TiV₂Pt₉ (P4/mmm, No. 123), tantalum at the vanadium position (Ta_V), sublattice concentration 1/8
functional: GGA-PBEsol
density of states within about 0.4 eV of the Fermi level: 0.852 states/eV per atom
spin polarisation near the Fermi level: 59.49 %
net spin moment of the cell: 10.5 μB
largest spin moment on one atom: 1.604 μB

ordered Zr₁.₅Ti₀.₅MoN₃(110) slab (C2/m, No. 12), 8.9-Å-thick slab
functional: HSE03
density of states within about 0.2 eV of the Fermi level: 0.231 states/eV per atom